tetragonal Nb<sub>5</sub>O<sub>7</sub> [No. 123], along: 0 0 1; r2SCAN; theoretical tensile strength along c 50.1 GPa; tensile strain at maximum stress 20 %
WC-type TaN, along: 0 0 1; r2SCAN; theoretical tensile strength along c 120.8 GPa; tensile strain at maximum stress 32 %